DFT results

| Compound | Symmetry | Case | Method | Remark | Result | expt. |
|---|---|---|---|---|---|---|
| dinickel germanide | P63/mmc | Cr_Ge, 16.7% Cr | r2SCAN | - | lattice constant a 3.999 Å; c-axis lattice parameter 4.996 Å; ⟨d⟩ from the doped site to its 11 NNs 2.533 Å; ΔV_atom/V_atom 0.247 % | - |
| Ba2 Ga2 Pd1 | - | slab cut parallel to the (001) plane, about 11 Å thick (on the ordered crystal's own axes), with In for the outermost Ga | r2SCAN | - | average DOS within approximately ±0.2 eV of the Fermi level 0.813 states/eV per atom | - |
| Al4 Ir1 Ni2 Rh1 | P4/mmm | - | PET-OMat-S (machine-learned potential) | - | Hill shear modulus 79.62 GPa; Hill Young's modulus E_H 208.3 GPa; single-crystal elastic constant C11 266.5 GPa; single-crystal elastic constant C12 123.7 GPa; single-crystal elastic constant C13 158.7 GPa; single-crystal elastic constant C33 216.1 GPa | - |
| C1 Cs1 | Pnma | (010) slab, 7.4 Å film | HSE06 | doubtful: the cells may differ in a second way, such as a distortion that only some of them made, so their differences needn't come from the stated change | electron affinity (EA) 0.6 eV | - |
| Co5 Cu1 Ti6 | Immm | - | r2SCAN | - | ΔE_f -0.4 eV per atom | - |
| Au3 In2 Pd4 | C2/m | - | PBEsol | - | ΔE_f -0.4 eV per atom | - |
| Cd1 Hg3 S5 Zn1 | Cm | Hg_S× (site 1 of 5), 30-atom cell | HSE06 | doubtful | net spin magnetization integrated over the cell 0.000 μB | - |
| Cu2CdGeS3Se | Cm | (010) surface, 3.9 Å film | HSE06 | - | average distance from each atom to its closest neighbor 2.258 Å; distance between the top and bottom atomic planes of the slab 3.634 Å; minimum distance between any two atoms 2.198 Å | - |
| Rb2PoBr6 | I4/m | neutral Br vacancy (3-fold site), 36-atom cell | HSE06 | doubtful | calculated width of the largest electronic gap close to E_F 1.463 eV | - |
| N2 Se1 Th2 | P-3m1 | (11-20) slab, 6.0 Å film | mBEEF | - | ionization potential (IP) 4.2 eV | - |
| Al2 O1 Sc6 | Fm-3m | S_O, 1 in 4 | OFR2 | - | average DOS within approximately ±0.4 eV of the Fermi level 0.978 states/eV per atom | - |
| Ge1 Sc5 Te4 | I4/m | (100) slab, 9.1 Å film | r2SCAN | - | specific surface energy 0.8 J/m² | - |
| Cu2 O1 Sc6 | P21/c | - | HSE06 | - | calculated width of the largest electronic gap close to E_F 0.222 eV; calculated E_LUMO − E_HOMO 0.222 eV | - |
| LiAg2NbSe4 | P-42m | neutral Nb vacancy, 32-atom cell | HSE12 | - | calculated width of the largest electronic gap close to E_F 0.977 eV; net spin magnetization integrated over the cell 1 μB; largest local magnetic moment (spin contribution) 0.116 μB | - |
| Ag2SiTe3 | P21/c | - | optB88-vdW | doubtful: it includes the strain energy of another functional's geometry | ΔE_f 0.0 eV per atom | - |
| HfZrIrGa3 | R3m | - | PET-OMat-S (machine-learned potential) | - | cell volume per atom 17 A^3/atom | - |
| α-nickel molybdate | C2/m | Cd_Ni (site 1 of 2), 1 in 4 | PBEsol | - | calculated width of the largest electronic gap close to E_F 1.019 eV; calculated E_LUMO − E_HOMO 1.019 eV | undoped NiMoO4 (C2/m): band gap 2.0 eV |
| C1 F3 Sc3 | R-3 | atomically thin sheet, 1 layer | r2SCAN+D3(BJ) | - | average distance from each atom to its closest neighbor 2.167 Å; vertical height h between the lowest and highest atoms 4.850 Å; lattice constant a 5.606 Å | - |
| Co1 Ni2 Zn1 | I4/mmm | (100) slab, 7.1 Å film | HSE06 | - | calculated band-gap energy 0.0 eV | - |
| Cr2 Ta5 V1 | I4/mmm | - | AM05 | - | average DOS within approximately ±0.4 eV of the Fermi level 1.253 states/eV per atom | - |
| Au3VSe4 | P-43m | neutral Se vacancy, 32-atom cell | PBEsol | - | calculated E_LUMO − E_HOMO 0.151 eV | - |
| Mg1 Se2 Zn1 | P3m1 | - | HSEsol | - | calculated width of the largest electronic gap close to E_F 2.628 eV; calculated E_LUMO − E_HOMO 2.628 eV | - |
| Ag1 Co3 Nb1 Ni1 | R3m | - | PBEsol+DMFT | - | highest long-lived on-site d-electron moment in the paramagnetic (PM) phase 0.439 μB; instantaneous d-shell moment (maximum over sites) 1.761 μB; QP mass enhancement 1.707 | - |
| Al4 C1 N2 O1 | I-42m | v_O×, 40-atom cell | HSE06 | - | calculated width of the largest electronic gap close to E_F 2.622 eV; calculated E_LUMO − E_HOMO 2.622 eV | - |
| CdO | Fm-3m | V substituting for Cd, 1 in 16 | r2SCAN | doubtful: the run may have ended in a false, metastable or unconverged electronic or spin state | average DOS within approximately ±0.4 eV of the Fermi level 0.154 states/eV per atom; spin polarization ratio near the Fermi energy 82.51 %; net spin magnetization integrated over the cell 2.289 μB; largest local magnetic moment (spin contribution) 1.938 μB | - |
| cubic Laves phase ThOs2 | - | Fe_Os, 1 in 16 | r2SCAN | - | lattice constant a 7.684 Å; ⟨d⟩ from the doped site to its 6 NNs 2.656 Å; ΔV_atom/V_atom -0.410 % | - |
| Au1 Ba2 N1 | R3m | (11-20) slab, 6.0 Å film | PBEsol | - | electron affinity (EA) 2.0 eV | - |
| Au1 Ba1 Mg2 Si1 | I4mm | (100) slab, 6.8 Å film | PET-OMat-S (machine-learned potential) | - | specific surface energy 0.8 J/m² | - |
| stannic oxide | Fd-3m | (001) slab, 11.2 Å film | r2SCAN | - | ionization potential (IP) 6.5 eV | SnO2 (P42/mnm): ionisation energy 7.9 eV |
| FeSi-type ruthenium monosilicide | P213 | Br_Si, 1 in 16 | r2SCAN | - | lattice constant a 4.747 Å; ⟨d⟩ from the doped site to its 13 NNs 2.829 Å; ΔV_atom/V_atom 2.465 % | - |
| Y2S3 | Pnma | - | GAM | doubtful: it includes the strain energy of another functional's geometry | ΔE_f -1.6 eV per atom | Y2S3 (P21/m): formation enthalpy -1180 kJ/mol (298 K) |
| Ge1 Sb2 Zr6 | P-62m | - | PET-OMAD-S (machine-learned potential) | - | Hill shear modulus 49.32 GPa; Hill Young's modulus E_H 128.6 GPa; single-crystal elastic constant C11 176.8 GPa; single-crystal elastic constant C12 78.66 GPa; single-crystal elastic constant C13 86.29 GPa; single-crystal elastic constant C33 134.9 GPa | - |